compound & system & functional & mean q$_{B}$(Mg) [e] & mean q$_{B}$(Zr) [e] & mean q$_{B}$(Hf) [e] & mean q$_{B}$(O) [e] \\
\hline
P21/c Hf$_{0.25}$Zr$_{0.75}$O$_{2}$ with 6.25% of the cations replaced by Mg, charge-balanced by O vacancies at 3.12% site concentration & no applied stress, one SQS realization with cell contents Zr$_{23}$Hf$_{7}$Mg$_{2}$O$_{62}$ & r2SCAN+rVV10 & 1.77 & 2.68 & 2.72 & -1.36 \\